{"formula": "CoMn4O8", "sg": "No. 12", "xc": "r2SCAN+U", "cobalt electric field gradient (V_zz) [×10²¹ V/m²]": -2.61, "η of the EFG at Co": 0.32, "magnitude of the Co quadrupole coupling constant [MHz]": 26.5, "max. NQR freq. (Co) [MHz]": 5.62}